{"formula": "AlN (aluminium nitride)", "case": "Ta_Al center, charge state +1, 1 unpaired electron", "xc": "DFT-r2SCAN", "remark": "the force constants are rough", "stretching force constant between Ta and N (the 2 nearest N) [eV/Å²]": 12.5, "stretching force constant between Ta and N (the 3rd nearest N) [eV/Å²]": 14.8, "stretching force constant between Ta and N (the 4th nearest N) [eV/Å²]": 10.9}